First-principles data

- cubic RhSbTe (P2₁3, cubic): r²SCAN+rVV10 volume 22 Å³/atom
- monoclinic Ag₂CdSiSe₂S₂ (Pc, monoclinic): HSE06 hybrid DFT energy of formation -0.5 eV/atom
- tetragonal AgCd₂InSe₄ (I4̄2m, tetragonal): a search for surface states (r²SCAN) (remark: may differ on a face or cut of like energy) computed reach of empty surface states into the gap 0.00 eV, computed reach of filled surface states into the gap 0.00 eV, computed part of the gap that surface states fill 0.00 eV
- tetragonal AgBSe₂ (I4̄2d, tetragonal), Be-on-B substitution (Be_B): derived from HSE06 and from a hydrogen-like model (on r²SCAN's band mass) distance of the dopant's acceptor level from the nearer band edge 0.06 eV
- Ti5Ir3 (P4/mmm): r2SCAN meta-GGA bulk modulus 201 GPa
- Hf3CuGa3 (C2/m): r²SCAN+rVV10 bulk modulus 141 GPa
- monoclinic HfTi₅C₅ (C2/m, monoclinic): r2SCAN meta-GGA volume 12 Å³/atom
- cubic Cu₆CoO₈ (Fm3̄m, cubic): r2SCAN meta-GGA net moment 0.1 μB/atom
- orthorhombic TaS₅ (Cmcm, orthorhombic): rev-vdW-DF2 net moment 0.0 μB/atom
- tetragonal Pd₃Zn (I4/mmm, tetragonal): r2SCAN meta-GGA density 10.96 g/cm³, energy above competing phases 24 meV/atom, cohesive energy 3.77 eV/atom, states at Fermi level 0.57 per eV per atom
- monoclinic Be₃₅PdO₃₆ (Cm, monoclinic): r2SCAN meta-GGA largest atomic moment 1.06 μB, magnetisation 0.00 T, lead of parallel spins over the best other order -2 meV per magnetic atom
- (001) orthorhombic Ba₄Cu₂Sc₂O₉ surface (Fmmm, orthorhombic): r2SCAN meta-GGA surface energy 0.9 J/m2